Calculated properties

| compound | space group | case | functional | result |
|---|---|---|---|---|
| BaBeSbH | P3m1 | - | PBEsol | conduction-band effective mass 0.97 m_e |
| In2Ga4NP4As | P1 | +1% biaxial strain in the (100) plane | PET-OMAD-S+D3(BJ) (machine-learned potential) | lowest zone-center optical phonon frequency (negative if imaginary) 61.47 cm^-1 |